ordered AgTe₀.₅S₀.₅ (space group C2, monoclinic)
functional: HSE06
bandgap calculated with spin–orbit coupling (SOC): 0.00 eV

MnCu4Au3 (space group Pmma)
functional: r2SCAN
bandgap calculated with spin–orbit coupling (SOC): 0.00 eV

ordered GaAs₀.₈₇₅P₀.₁₂₅ (space group F4̄3m, cubic)
functional: HSE06
bandgap calculated with spin–orbit coupling (SOC): 1.41 eV

Pd9Ag2Sb (space group P4/mmm)
functional: r2SCAN
bandgap calculated with spin–orbit coupling (SOC): 0.00 eV